Task: estimate the HSE06 on r²SCAN geometries result for an In atom (neighbours O at 2.13, 2.14, 2.15 and 2.21 Å; nearest metal Zn at 3.13 Å; 2.16 Å from the defect) with the most spin in its sphere at an O vacancy with one H 3.1 Å away (charge 0; as H on metal; the missing O was bonded to 2 In and 2 Ga; the metals nearest to the vacant site are Zn at 2.2 Å, In at 2.2 Å, In at 2.3 Å, In at 2.5 Å and Ga at 3.6 Å) in amorphous In-Ga-Zn oxide (In:Ga:Zn = 3:2:1) (remark: not checked against measurements; a learned potential made the glass; it may ionize in a larger cell; this method's Ga and In couplings were 30 to 70% too small in two measured radicals; the isotropic part lacks core polarization; this form is never the stable one in HSE06).
Answer: isotropic ¹¹⁵In hyperfine coupling 3677 MHz, principal ¹¹⁵In hyperfine value (smallest in size) 3614 MHz, principal ¹¹⁵In hyperfine value (middle in size) 3619 MHz and principal ¹¹⁵In hyperfine value (largest in size) 3799 MHz

Q: What does DD-RSH-CAM give for H on N's site in Si2CN4 (Aea2) (on the 8b site with 1 C neighbours at a mean 1.21 Å) (remark: a charge may not be stable; the carriers may be the host's own)?
A: The lowest stable charge is -4 e.

Task: estimate the PBEsol on HSE06 geometries result for Sn on Ge's site next to interstitial H in diamond-cubic Ge (Fd-3m) (at the measured lattice, charge 0, spin 1/2, about C3v symmetry, nucleus: Ge with 4 Ge at 2.45 Å, 6.26 Å from the atom with the most spin, mean of 3 alike) (remark: this charge is never the stable one; not a gapped ground state in this method; sensitive to the k-mesh).
Answer: net spin on the atom (in its Voronoi cell) 0.008 electrons

Q: What does HSE06 (relaxed in HSE06) + transition-state theory with r²SCAN prefactors give for an O vacancy holding two H in amorphous In-Ga-Zn oxide (In:Ga:Zn = 1:1:2) (mean over sites) (remark: a learned potential made the glass; not checked against measurements; in r2SCAN it would probably ionise first at some sites)?
A: The log10 of the lowest-barrier hop's rate per second (charge 0, from two H on metals to H2, at 100 °C) is -2.1 and the log10 of the lowest-barrier hop's rate per second (charge 0, from two H on metals to H2, at 250 °C) is 2.4.